{"formula": "BeAl₂O₄(100) (Pnma)/Pb₂O₃(101̄) (P2₁/c) heterojunction", "xc": "r2SCAN+rVV10 with HSE06 band edges", "valence-band edge of BeAl₂O₄ above that of Pb₂O₃ [eV]": -0.31, "conduction-band edge of BeAl₂O₄ above that of Pb₂O₃ [eV]": 6.11}